A C atom (in C4H11O3Si; bonded to 3 H and C; one of 2 alike) of the adsorbed product of the step O-Si(OEt)3* + H2O → O-Si(OH)(OEt)2* + EtOH (earlier: Si(OEt)4 binds at O-H and loses OEt as EtOH) on SiO$_{2}$(101) (α-cristobalite, single SiOH: 4.9 nm⁻²) (adsorbed at a surface density of 0.61 × 10¹⁴ per cm²) was studied in r2SCAN+rVV10 (remark: the product may have lower forms), where its d_C-H equals 1.09 Å, its carbon–carbon bond length equals 1.51 Å and its Δz above the uppermost heavy atom of the adsorbate-free surface equals 1.3 Å.